formula; space group; case; functional; remark; distance between Ar and its nearest neighbor Li in the +4 charge state [angstrom]; distance between Ar and its nearest neighbor Li in the +3 charge state [angstrom]; distance between Ar and its nearest neighbor Li in the +2 charge state [angstrom]; distance between Ar and its nearest neighbor O in the 0 charge state [angstrom]
ferroelectric LiTaO3; R3c, No. 161; Ar_i defect; DFT-HSE06; the guest may have taken a host atom's site; 2.19; 2.20; 2.20; 2.40